Computed values

PBE0-D3(BJ) on r²SCAN+rVV10 geometries predicts that the reaction Si-O + HF → Si-F + H-O of one molecule with one Si-O bond in Si32P4O74 supercell representing PSG with Si/P = 8 (for cleavage of one 1.63 Å bond selected for a low transition-state energy, where the attacked Si has 4 O neighbors and the departing O has 2 Si neighbors, with an Si–O–Si angle of 127°) (remark: barely checked against measurements; the glass is a bond-switching model; probably about 0.2 eV too low, to judge by coupled cluster on molecules) has a saddle-point energy (isolated molecule + pristine glass taken as zero) of 0.56 eV and an activation energy Ea from the lowest-energy pre-reaction state at the bond of 0.96 eV.
HSE06-D3(BJ)//r²SCAN+rVV10 predicts that the reaction [C6H6N]* + TiCl4 → Cl* + [C6H6N]TiCl3 at a full inhibitor layer of aniline (bound by aniline + OH* → C6H6N* + H2O; 2.7 per nm²) on amorphous TiO2 with 4.1 OH/nm² (1.46 nm² of surface per supercell) (remark: not checked against measurements; a lower path may exist; from a constrained structure, not a true saddle; one patch of a glass that a learned potential made; the products lie above the transition state; the top may be a constrained point on the way into the layer) has a ΔE‡ relative to the separated reactants of -0.84 eV.
rev-vdW-DF2//r²SCAN+rVV10 predicts that the reaction [C2H5S]* + Ru(EtCp)2 → EtCp* + [C2H5S]Ru(EtCp) (Ru(EtCp)2 = bis(ethylcyclopentadienyl)ruthenium) at a full inhibitor layer of diethyl sulfide (bound by Et2S → C2H5S* + C2H5*; 2.5 per nm²) on bare ruthenium(0001) (1.57 nm² of surface per supercell) (remark: not checked against measurements; from a constrained structure, not a true saddle) has a ΔE‡ relative to the separated reactants of 1.77 eV and a barrier height measured from the adsorbed state of 2.48 eV.
ωB97M-V//r²SCAN+rVV10 predicts that the reaction O-H* + Hf(NMe2)4 → O-Hf(NMe2)3* + HNMe2 (Hf(NMe2)4 = tetrakis(dimethylamido)hafnium) at a full inhibitor layer of (dimethylamino)trimethylsilane (bound by SiMe3(NMe2) + H* → SiC3H9* + C2H7N; 2.0 per nm²) on beta-Si3N4 (0001) with 6.0 OH and 6.0 NH groups per nm² (1.50 nm² of surface per supercell) (remark: not checked against measurements; from a constrained structure, not a true saddle; the slab has a lower form) has a ΔE‡ relative to the separated reactants of 0.45 eV, a barrier height measured from the adsorbed state of 1.06 eV and a shift of the transition-state energy by the inhibitor, inhibited less uninhibited surface, each at its best site of 1.31 eV.
r²SCAN+rVV10 predicts that the reaction RuCp2 → C10H9Ru* + H* (by C-H scission, with the H going to the surface's N; RuCp2 = bis(cyclopentadienyl)ruthenium) at a full inhibitor layer of acetylacetone (enol) (bound by Hacac → C5H7O2* + ½ H2; 3.4 per nm²) on clean TiN (100) facet (1.78 nm² of surface per supercell) (remark: not checked against measurements; from a constrained structure, not a true saddle) has a ΔE‡ relative to the separated reactants of 4.93 eV, a barrier height measured from the adsorbed state of 5.52 eV and a shift of the transition-state energy by the inhibitor, inhibited less uninhibited surface, each at its best site of 4.69 eV.
r²SCAN+rVV10 gives the reaction [C2F3O2]* + HfCp(NMe2)3 → NMe2* + [C2F3O2]Hf(C5H5)(NMe2)2* (HfCp(NMe2)3 = (cyclopentadienyl)tris(dimethylamido)hafnium) at a full inhibitor layer of CF3COOH (bound by CF3COOH + OH* → C2O2F3* + H2O; 4.2 per nm²) on amorphous HfO2 with 6.7 OH/nm² (1.19 nm² of surface per supercell) (remark: not checked against measurements; an unconfirmed saddle; one patch of a glass that a learned potential made) a ΔE‡ relative to the separated reactants of 0.47 eV and a barrier height measured from the adsorbed state of 1.23 eV.
optB88-vdW//r²SCAN+rVV10 predicts that the reaction C4H9* + NH3 → C4H10 + NH2* at a full inhibitor layer of butanethiol (bound by BuSH → C4H9* + S* + ½ H2; 2.7 per nm²) on bare tungsten(110) (1.48 nm² of surface per supercell) (remark: r2SCAN+rVV10 missed its lab check on layers' densities and losses) has a ΔE‡ relative to the separated reactants of 0.53 eV, a reaction energy to the adsorbed products, relative to the separated reactants of -1.38 eV, an energy of the separated products relative to the separated reactants of -0.78 eV and an energy of desorption of the volatile product of 0.60 eV.
r²SCAN+rVV10 predicts that the reaction Mo(NtBu)2(NMe2)2 → Mo(NtBu)2(NMe2)* + NMe2* (Mo(NtBu)2(NMe2)2 = bis(tert-butylimido)bis(dimethylamido)molybdenum) at a full inhibitor layer of ethanol (bound by EtOH → C2H5O* + ½ H2; 5.9 per nm²) on bare molybdenum(110) (1.54 nm² of surface per supercell) (remark: not checked against measurements; an unconfirmed saddle; its electronic state is in doubt; the inhibitors move aside, over an unknown barrier) has a ΔE‡ relative to the separated reactants of 2.29 eV, a barrier height measured from the adsorbed state of 3.05 eV and a shift of the transition-state energy by the inhibitor, inhibited less uninhibited surface, each at its best site of 6.94 eV.
optB88-vdW//r²SCAN+rVV10 predicts that the reaction O-H* + MoCl5 → O-MoCl4* + HCl at a full inhibitor layer of aniline (bound by aniline + OH* → C6H6N* + H2O; 2.3 per nm²) on hydroxylated m-ZrO2(-111) with 4.5 × 10¹⁴ bridging OH/cm² (1.33 nm² of surface per supercell) (remark: not checked against measurements; from a constrained structure, not a true saddle) has a ΔE‡ relative to the separated reactants of -0.58 eV, a barrier height measured from the adsorbed state of 1.26 eV and a shift of the transition-state energy by the inhibitor, inhibited less uninhibited surface, each at its best site of 1.29 eV.
rev-vdW-DF2 on r²SCAN+rVV10 geometries gives the reaction Si-O + H2 → Si-H + H-O of one molecule with one Si-O bond in borophosphosilicate glass (BPSG) with 3 B and 2 P atoms per 14 Si atoms (Si28B6P4O75 cell) (3-bond average, typical sites) (remark: barely checked against measurements; the glass is a bond-switching model; probably about 0.2 eV too low, to judge by coupled cluster on molecules; at some sites a higher saddle may lie on the way) a saddle-point energy (isolated molecule + pristine glass taken as zero) of 2.60 eV and an activation energy Ea from the lowest-energy pre-reaction state at the bond of 2.49 eV.
optB88-vdW//r²SCAN+rVV10 gives the reaction [C6H4N3]* + Ru(tmm)(CO)3 → [C6H4N3]Ru(tmm)(CO)2* + CO (Ru(tmm)(CO)3 = tricarbonyl(trimethylenemethane)ruthenium) at a full inhibitor layer of benzotriazole (bound by benzotriazole + OH* → C6H4N3* + H2O; 2.1 per nm²), less one molecule per cell, on amorphous SiO2 with 4.1 OH/nm² (1.45 nm² of surface per supercell) (remark: not checked against measurements; a lower path may exist; an unconfirmed saddle; one patch of a glass that a learned potential made; the reference layer relaxed to a lower form; the slab has a lower form) a ΔE‡ relative to the separated reactants of 1.08 eV and a barrier height measured from the adsorbed state of 2.03 eV.
r²SCAN on r²SCAN+rVV10 geometries gives the reaction B-C + H2 → B-H + H-C of one molecule with one B-C bond in SiBCN glass (H atomic fraction 8%, model stoichiometry Si28B24N54C8H10) (for one typical 1.61 Å bond joining the target B (neighbors: 2 N, 1 C) to the leaving C (neighbors: 1 B, 3 Si, angles to this bond 102°, 110° and 132°)) (remark: barely checked against measurements; the glass is a bond-switching model; other bonds change too; this glass's gap and easiest reactions may be those of defects; probably about 0.2 eV too low, to judge by coupled cluster on molecules) a saddle-point energy (isolated molecule + pristine glass taken as zero) of 2.19 eV and an activation energy Ea from the lowest-energy pre-reaction state at the bond of 2.25 eV.
rev-vdW-DF2//r²SCAN+rVV10 gives the reaction [C4H9S]* + Ru(dmbd)(CO)3 → [C4H9S]Ru(dmbd)(CO)2* + CO (Ru(dmbd)(CO)3 = tricarbonyl(2,3-dimethylbutadiene)ruthenium) at a full inhibitor layer of butanethiol (bound by BuSH → C4H9S* + ½ H2; 6.1 per nm²), less one molecule per cell, on bare Cu(111) (1.48 nm² cell) (remark: not checked against measurements; a higher saddle may lie on the way; a spectator ligand has slipped on or left its metal) a ΔE‡ relative to the separated reactants of 3.10 eV and a barrier height measured from the adsorbed state of 3.62 eV.
r²SCAN on r²SCAN+rVV10 geometries predicts that the reaction Si-N + H2 → Si-H + H-N of one molecule with one Si-N bond in SiOCN glass (H atomic fraction 11%, model stoichiometry Si40O40N18C10H14) (lowest identified by screening such bonds) (remark: barely checked against measurements; the glass is a bond-switching model; probably about 0.2 eV too low, to judge by coupled cluster on molecules) has a saddle-point energy (isolated molecule + pristine glass taken as zero) of 1.86 eV.
PBE0-D3(BJ) on r²SCAN+rVV10 geometries gives the reaction Sc-O + H2O → Sc-OH + H-O of one molecule with one Sc-O bond in amorphous Sc2O3 (lowest found in a search over such bonds) (remark: barely checked against measurements; a learned potential made the glass; probably about 0.2 eV too low, to judge by coupled cluster on molecules; the search is unsure in glasses with a metal; the molecule may have easier ways to react; the attacked bond doesn't fully break) a saddle-point energy (isolated molecule + pristine glass taken as zero) of -0.05 eV.
HSE06-D3(BJ)//r²SCAN+rVV10 predicts that the reaction O-H* + Mo(NtBu)2(NMe2)2 → O-Mo(NtBu)2(NMe2)* + HNMe2 (Mo(NtBu)2(NMe2)2 = bis(tert-butylimido)bis(dimethylamido)molybdenum) at a full inhibitor layer of (dimethylamino)trimethylsilane (bound by SiMe3(NMe2) + H* → SiC3H9* + C2H7N; 2.7 per nm²), less one molecule per cell, on amorphous Al2O3 with 7.2 OH/nm² (1.11 nm² of surface per supercell) (remark: not checked against measurements; from a constrained structure, not a true saddle; one patch of a glass that a learned potential made; the slab has a lower form; the true top may be higher) has a ΔE‡ relative to the separated reactants of -0.30 eV and a shift of the transition-state energy by the inhibitor, inhibited less uninhibited surface, each at its best site of 0.90 eV.
optB88-vdW//r²SCAN+rVV10 predicts that the reaction O-H* + HfCl4 → O-HfCl3* + HCl at a full inhibitor layer of (dimethylamino)trimethylsilane (bound by SiMe3(NMe2) + H* → SiC3H9* + C2H7N; 3.9 per nm²), less one molecule per cell, on amorphous Ta2O5 with 4.7 OH/nm² (1.27 nm² of surface per supercell) (remark: not checked against measurements; one patch of a glass that a learned potential made; the slab has a lower form) has a ΔE‡ relative to the separated reactants of 0.09 eV, a barrier height measured from the adsorbed state of 0.91 eV, a shift of the transition-state energy by the inhibitor, inhibited less uninhibited surface, each at its best site of 1.42 eV, a reaction energy to the adsorbed products, relative to the separated reactants of 0.01 eV and an energy of the separated products relative to the separated reactants of -0.38 eV.
optB88-vdW//r²SCAN+rVV10 gives the reaction Si-H* + HfCl4 → Si-Cl* + HfHCl3 at a full inhibitor layer of butylphosphonic acid (bound by BuPO3H2 + H* → PC4H10O3* + H2; 5.1 per nm²), less one molecule per cell, on 2×1-reconstructed Si(100) with both atoms of each dimer terminated by one H apiece (1.18 nm² of surface per supercell) (remark: not checked against measurements) a ΔE‡ relative to the separated reactants of 0.82 eV, a barrier height measured from the adsorbed state of 1.98 eV, a shift of the transition-state energy by the inhibitor, inhibited less uninhibited surface, each at its best site of 0.23 eV, a reaction energy to the adsorbed products, relative to the separated reactants of 0.36 eV and an energy of the separated products relative to the separated reactants of 1.19 eV.
r²SCAN+rVV10 gives the reaction Ru(tmm)(CO)3 → Ru(tmm)(CO)2* + CO (Ru(tmm)(CO)3 = tricarbonyl(trimethylenemethane)ruthenium) at a full inhibitor layer of 3-hexyne (bound by hexyne + H* → C6H11*; 2.8 per nm²) on Cu2O(100) with a bridging OH density of 5.6 nm⁻², as a model of the native oxide on Cu (1.43 nm² of surface per supercell) (remark: not checked against measurements; a higher saddle may lie on the way; an unconfirmed saddle) a ΔE‡ relative to the separated reactants of 2.13 eV, a barrier height measured from the adsorbed state of 2.65 eV and a shift of the transition-state energy by the inhibitor, inhibited less uninhibited surface, each at its best site of 1.66 eV.
optB88-vdW//r²SCAN+rVV10 predicts that the reaction Hf(NMe2)4 → Hf(NMe2)3* + NMe2* (Hf(NMe2)4 = tetrakis(dimethylamido)hafnium) at a full inhibitor layer of butanethiol (bound by BuSH + OH* → C4H9S* + H2O; 4.1 per nm²), less one molecule per cell, on amorphous MoO3 with 4.1 × 10¹⁴ OH/cm² (model of Mo native oxide) (1.46 nm² of surface per supercell) (remark: not checked against measurements; from a constrained structure, not a true saddle; one patch of a glass that a learned potential made) has a ΔE‡ relative to the separated reactants of -0.84 eV, a barrier height measured from the adsorbed state of 0.51 eV and a shift of the transition-state energy by the inhibitor, inhibited less uninhibited surface, each at its best site of 0.53 eV.
r²SCAN on r²SCAN+rVV10 geometries gives the reaction Si-N + H2O → Si-OH + H-N of one molecule with one Si-N bond in a-Hf2Si2O5N2 (one representative bond, length 1.7 Å, reacting Si center with 2 O and 2 N neighbors, departing N with 3 Si at 122° and 123° relative to the bond) (remark: barely checked against measurements; a learned potential made the glass; other bonds change too; probably about 0.2 eV too low, to judge by coupled cluster on molecules; the search is unsure in glasses with a metal; the highest of 2 saddles; the attacked bond doesn't fully break; a higher saddle may lie on the way) a saddle-point energy (isolated molecule + pristine glass taken as zero) of 1.47 eV.
PBE0-D3(BJ) on r²SCAN+rVV10 geometries predicts that the reaction Ga-O + H2O → Ga-OH + H-O of one molecule with one Ga-O bond in amorphous Ga2O3 (at one 1.82 Å bond picked as typical, with the attacked Ga bonded to 4 O, and the leaving O to 3 Ga at angles of 119° and 133° to the bond) (remark: barely checked against measurements; a learned potential made the glass; other bonds change too; probably about 0.2 eV too low, to judge by coupled cluster on molecules; the search is unsure in glasses with a metal; the attacked bond doesn't fully break) has a saddle-point energy (isolated molecule + pristine glass taken as zero) of 1.25 eV and an activation energy Ea from the lowest-energy pre-reaction state at the bond of 1.98 eV.